Simulation summary

CuMgSrSb2 [P3m1, no. 156], substitutional Si impurity at the Sb site (Si_Sb) (next to 1 Cu and 3 Mg), 1 in 12 / DFT-PBEsol / density of states N(E) averaged over approximately E_F ± 0.4 eV: 0.477 states/eV per atom
Al2CuRu [Amm2, no. 38], neutral Cu-on-Al antisite defect (Cu_Al) (next to 6 Cu and 2 Ru), 24-atom cell / DFT-PBEsol / density of states N(E) averaged over approximately E_F ± 0.4 eV: 0.357 states/eV per atom